First-principles data

Compound & Space group & System & Theory & Remark & Result \\
\hline
Pb_i in CDO (SiCOH), CH3/Si = 2/3 & - & charge +1, mean over cells' lowest sites & r²SCAN & this method missed its lab check; the glass is a bond-switching model & nearest-neighbor distance of Pb 2.64 Å \\
elemental silicon & Fd3̄m, no. 227 & substitutional Pb on the Si site at the 90° Shockley partial dislocation, Burgers vector 1/6⟨112⟩, line along ⟨110⟩, glide plane (111), core structure: glide set, with the double-period reconstruction, one defect per 15.4 Å of line & r²SCAN & - & Pb nearest-neighbour distance at the dislocation core (q = 0) 2.61 Å; Löwdin charge on Pb at the dislocation core in charge state 0 0.08 e; core-centre distance of the minimum-energy site, charge 0 4.1 Å; excess Voronoi volume of its most stable site in the clean dislocation core, for charge state 0 6.6 % \\